First-principles data

ordered Hg0.75Zn0.25S0.5Te0.5 [Pmm2], +2.4% biaxial strain in the (001) plane | DFT (LDA) (remark: without LO-TO splitting) | maximum zone-center phonon frequency (no LO-TO splitting): 253 cm-1
Nb-Pd compound Nb2Pd3 [Immm], +1.5% uniaxial strain along [010] | DFT-r2SCAN | average DOS within approximately ±0.2 eV of the Fermi level: 0.696 states/eV per atom | E(ε) − E(0): 1.809 meV/atom | longitudinal stress in uniaxial tension (+) or compression (−): 2.376 GPa
Be3Sb2 (beryllium antimonide) [P-3m1] | DFT (LDA) | average DOS within approximately ±0.2 eV of the Fermi level: 0.200 states/eV per atom
Ru-Ir compound RuIr4 [R-3m] | SevenNet-l3i5 (machine-learned potential) (remark: without LO-TO splitting) | maximum zone-center phonon frequency (no LO-TO splitting): 215 cm-1
Na3AuI2 (sodium gold iodide) [I4/mmm] | DFT-r2SCAN | volumetric mass density: 4.567 g cm⁻³ | average nearest-neighbour interatomic distance: 3.089 Å | cell parameter a: 4.466 Å | c lattice constant: 18.95 Å | mean Na-site bond distance (CN = 6): 3.159 Å
CaAlF6 (calcium aluminum fluoride) [Fm-3m], -0.75% uniaxial strain along [111] | PET-MAD-S 1.6 (machine-learned potential) | lowest zone-centre optic mode frequency (negative when imaginary): -48.18 cm-1
La-Ag-Pt-Al compound La2AgPt5Al4 [Cmmm] | DFT-PBEsol (remark: doubtful) | average DOS within approximately ±0.4 eV of the Fermi level: 0.482 states/eV per atom
Y10PN [P2/m] | DFT-PBEsol | enthalpy of formation: -0.51 eV atom⁻¹